{"formula": "amorphous SiO2 surface with an OH density of 4.1 nm⁻²", "case": "WF6 adsorbed on a full inhibitor layer of (dimethylamino)trimethylsilane (bound by SiMe3(NMe2) + H* → SiC3H9* + C2H7N; 2.8 per nm²), 1.45 nm² cell", "xc": "r²SCAN+rVV10", "remark": "not checked against measurements; one patch of a glass that a learned potential made; the slab has a lower form", "molecular adsorption energy (negative if bound) [eV]": -0.34}